Calculated properties

Compound  Space group  System  Theory  Remark  Mean electron mass [electron masses]
cubic BeZrIrAl  F-43m  -  r2SCAN meta-GGA  -  1.31
monoclinic Rb3NaAg2Bi2  Pm  -  GGA-PBEsol  -  0.16
monoclinic Zn4SeTe2S  Cm  uniaxial [001] strain of +1.6%, laterally clamped  optB88-vdW  -  0.10
monoclinic BaTa2S6  C2/m  -  GGA-PBEsol  -  0.80
CaRhO6Br  P312  -  GGA-PBEsol  doubtful: two programs disagree under PBEsol  1.66
ZrTi4O10  P-3m1  -  rVV10  doubtful  2.21
rhombohedral SrPbCl6  R-3m  constrained to the SrPtCl6 lattice  GGA-PBEsol  -  0.18
trigonal PbBeZn2Se4  P3m1  -  r2SCAN meta-GGA  -  1.12
GeSb4S7  P-3m1  +1.5% biaxial strain in the (0001) plane  EV93  -  0.28
tetragonal Al7P5As2  I-4m2  -  r2SCAN meta-GGA  doubtful  0.43
rhombohedral ordered InP0.5As0.5  R-3m  -  r2SCAN meta-GGA  -  0.05
rhombohedral Sc6WO12  R-3  -  GGA-PBEsol  doubtful  4.04
orthorhombic BiMoN3  Ama2  [100] axis strained uniaxially by -2%  GGA-PBEsol  -  0.44
LiKPb2Cl6  R3  -  GGA-PBEsol  -  0.87
cubic perovskite sodium niobate  -  at a pressure of 8 GPa  WC  doubtful  0.38
hexagonal LuBr3 (lutetium bromide)  P63/m  -  PBEsol+SOC  -  0.97